Calculated properties

At the DFT (r2SCAN) level, the (210) face of FeSi-type CoSi (nonmagnetic calculation) shows a WF of 4.89 eV. Measurements on CoSi (P213) find a work function of 4.87 eV (polycrystal).
According to DFT (r2SCAN), the (101) face of Dy$_2$Te$_4$O$_{11}$ [C2/c] has a surface energy per unit area of 0.38 J/m².
According to r2SCAN+rVV10, the (10$\bar{1}$1) face of Bi$_3$OTe$_3$ [P6$_3$/m] (same orientation, cut at a different position) has a WF of 3.86 eV.
At the r2SCAN+DMFT at 600 K with a fixed double counting, paramagnetic, with an assumed rate for phonons level, Heusler Co$_2$ZrAl shows a DMFT resistivity at 600 K of 96 micro-ohm cm.
At the DFT (r2SCAN) level, B1 ScS shows a r2SCAN resistivity of a square wire of width 8 nm at room temperature of 38.2 micro-ohm cm.
At the DFT (r2SCAN) level, YNi3ZnAl [P-62m] shows a ρ$_{calc}$ of 6.78 g/cc, a ΔE vs. competing phases of 5 meV atom⁻¹, a cohesive energy of the solid of 4.36 eV/atom and a density of states at the Fermi level of 0.44 per eV per atom.
According to r2SCAN+rVV10, the (010) face of TaTe$_5$ [Cmcm] has a surface energy per unit area of 0.15 J/m².
According to DFT (r2SCAN), NaBeAs [P6$_3$/mmc] has a lattice thermal conductivity along the most conductive direction at room temperature (BTE, r2SCAN) of 14.08 W/m-K and a r2SCAN isotope effect P = (κ$_{pure}$ − κ$_{nat}$)/κ$_{nat}$ on the lattice thermal conductivity at room temperature of 0 %.